First-principles data

| compound | case | functional | remark | result |
|---|---|---|---|---|
| amorphous In-Ga oxide (In:Ga = 2:1) | nearest metal to an H on metal at an O vacancy holding two H (charge +2) | LAK ΔSCF on r2SCAN geometries | not checked against measurements; a learned potential made the glass; some sites include a lasting rearrangement of the glass | 1σ scatter in ΔEB(Ga 2p) over 5 sites where the atom is Ga 0.22 eV |
| non-crystalline In–Ga–Zn oxide with [In]:[Ga]:[Zn] = 2:3:1 | nearest metal to an H on metal at an O vacancy holding one H (charge +1) | LAK ΔSCF on r2SCAN geometries | not checked against measurements; a learned potential made the glass; some sites include a lasting rearrangement of the glass | 1σ scatter in ΔEB(Ga 2p) over 20 sites where the atom is Ga 0.29 eV |
| amorphous In-Ga-Zn oxide (In:Ga:Zn = 2:1:2) | nearest metal to an H on metal at an O vacancy holding one H (charge -1; with two electrons trapped on metals) | r2SCAN ΔSCF | not checked against measurements; a learned potential made the glass; most sites may ionize in a larger cell; some sites include a lasting rearrangement of the glass; most sites are probably less stable than at charge +1 | 1σ scatter in ΔEB(Ga 2p) over 7 sites where the atom is Ga 0.21 eV |
| non-crystalline In–Ga–Zn oxide with [In]:[Ga]:[Zn] = 3:1:1 | metal with a share of the trapped electrons at interstitial H (charge -1; with two electrons trapped on metals) | LAK ΔSCF on r2SCAN geometries | not checked against measurements; a learned potential made the glass; most sites may ionize in a larger cell; most sites include a lasting rearrangement of the glass; most sites are probably less stable than at charge +1 | 1σ scatter in ΔEB(Ga 2p) over 9 sites where the atom is Ga 0.21 eV |
| non-crystalline In–Ga–Zn oxide with [In]:[Ga]:[Zn] = 1:4:1 | metal with a share of the trapped electrons at an O vacancy holding one H (charge -1; with two electrons trapped on metals) | r2SCAN ΔSCF | not checked against measurements; a learned potential made the glass; some sites may ionize in a larger cell; some sites include a lasting rearrangement of the glass; most sites are probably less stable than at charge +1 | 1σ scatter in ΔEB(Ga 2p) over 31 sites where the atom is Ga 0.28 eV; 1σ scatter in ΔEB(In 3d) over 11 sites where the atom is In 0.40 eV; 1σ scatter in ΔEB(Zn 2p) over 4 sites where the atom is Zn 0.37 eV |
| non-crystalline In–Ga–Zn oxide with [In]:[Ga]:[Zn] = 1:3:6 | nearest metal to an H on metal at an O vacancy holding one H (charge +1) | r2SCAN ΔSCF | not checked against measurements; a learned potential made the glass; some sites include a lasting rearrangement of the glass | 1σ scatter in ΔEB(Ga 2p) over 13 sites where the atom is Ga 0.25 eV; 1σ scatter in ΔEB(Zn 2p) over 9 sites where the atom is Zn 0.19 eV |
| amorphous indium gallium oxide with an atomic In:Ga ratio of 1:5 | metal atom (of those within 4 Å) whose 1s level changes most at interstitial H (charge +1) | LAK ΔSCF on r2SCAN geometries | not checked against measurements; a learned potential made the glass; some sites include a lasting rearrangement of the glass | 1σ scatter in ΔEB(Ga 2p) over 24 sites where the atom is Ga 0.28 eV; 1σ scatter in ΔEB(In 3d) over 8 sites where the atom is In 0.25 eV |